rev-vdW-DF2 predicts that the reaction MoO(CH2CHCHCH2)* → MoO* + CH2CHCHCH2* on Mo(110) has a Mo-C distance in the transition state (breaking bond) of 3.02 Å, a magnitude of the transition state's imaginary frequency (rigid slab) of 141 cm-1, a net Bader charge on the adsorbate in the transition state of -1.80 e and a zero-point correction to the forward barrier of -0.02 eV.